Computed values

At the r²SCAN level, Ruddlesden-Popper Sr2SnO4 (I4/mmm) (-1.6% biaxial strain in the (110) plane) shows a strain-induced change in total energy of 6.426 meV atom⁻¹ and an average of the two in-plane principal stresses (tension taken as positive) of -4.181 GPa.
According to PET-OMat-S (machine-learned potential), SrLi4 (P63/mmc, #194) (uniaxial strain ε = +2.4% along [0001]) has a strain-induced change in total energy of 0.825 meV atom⁻¹ and a stress along the uniaxial loading direction (positive for tension) of 0.409 GPa.
At the PBE+D3(BJ) level, KRbCl2 (P4/mmm, #123) (uniaxial strain ε = +1.5% along [100]) shows a strain-induced change in total energy of 0.334 meV atom⁻¹ and a stress along the uniaxial loading direction (positive for tension) of 0.254 GPa.
At the EAM (force field) level, FeCo (Pm-3m, #221) (uniaxial strain ε = -2% along [111]) shows a strain-induced change in total energy of 4.892 meV atom⁻¹ and a stress along the uniaxial loading direction (positive for tension) of -7.132 GPa.
At the GGA-PBEsol level, InScN2 (C2/m, #12) (sheared by +3.38% between the [100] and [010] axes) shows a strain-induced change in total energy of 4.306 meV atom⁻¹ and a shear stress of 3.435 GPa.
At the DFT-LDA level, zinc-blende InN (-2% isotropic strain within the (001) plane) shows a strain-induced change in total energy of 5.751 meV atom⁻¹ and an average of the two in-plane principal stresses (tension taken as positive) of -2.976 GPa.
At the PBE+D3(BJ) level, SnZrHfS6 (P3m1, #156) (+2.25% isotropic strain within the (0001) plane) shows a strain-induced change in total energy of 10.42 meV atom⁻¹ and an average of the two in-plane principal stresses (tension taken as positive) of 3.337 GPa.
According to GGA-PBE, Pd2KO3 (R-3m, #166) (+1% biaxial strain parallel to (0001), zero out-of-plane strain) has a strain-induced change in total energy of 1.680 meV atom⁻¹ and an average of the two in-plane principal stresses (tension taken as positive) of 1.676 GPa.
At the PET-MAD-S 1.6 (machine-learned potential) level, MoW (Cmmm, #65) (sheared by +4.5% between the [100] and [001] axes) shows a strain-induced change in total energy of 10.68 meV atom⁻¹ and a shear stress of 4.812 GPa.
According to EAM (force field), Ag2Cu2Al (R3m) (-1.6% biaxial strain in the (0001) plane) has a strain-induced change in total energy of 4.694 meV atom⁻¹ and an average of the two in-plane principal stresses (tension taken as positive) of -3.187 GPa.
According to PET-OMat-S (machine-learned potential), In9MgLa2 (P-3m1, #164) (+3% isotropic strain within the (0001) plane) has a strain-induced change in total energy of 10.93 meV atom⁻¹ and an average of the two in-plane principal stresses (tension taken as positive) of 1.990 GPa.
According to MACE-MPA-0+D3(BJ) (machine-learned potential), Mo2S3Se (P-3m1, #164) (+1% isotropic strain within the (0001) plane) has a strain-induced change in total energy of 3.669 meV atom⁻¹ and an average of the two in-plane principal stresses (tension taken as positive) of 3.106 GPa.
According to PET-OMAD-S (machine-learned potential), Ba2SnTiO6 (P4/mmm) (-1.6% biaxial strain in the (001) plane) has a strain-induced change in total energy of 7.111 meV atom⁻¹ and an average of the two in-plane principal stresses (tension taken as positive) of -5.528 GPa.
According to GGA-PBEsol, NbTaLi2O6 (R3, #146) (uniaxial strain ε = -3% along [11-20]) has a strain-induced change in total energy of 5.956 meV atom⁻¹ and a stress along the uniaxial loading direction (positive for tension) of -5.687 GPa.
According to GGA-PBEsol, Hg2CdTe3 (Imm2, #44) (+2.4% biaxial strain parallel to (001), zero out-of-plane strain) has a strain-induced change in total energy of 9.968 meV atom⁻¹ and an average of the two in-plane principal stresses (tension taken as positive) of 1.897 GPa.
At the PET-MAD-S 1.6 (machine-learned potential) level, Pt10SrBa (P6/mmm, #191) (+2% biaxial strain parallel to (0001), zero out-of-plane strain) shows a strain-induced change in total energy of 14.26 meV atom⁻¹ and an average of the two in-plane principal stresses (tension taken as positive) of 5.698 GPa.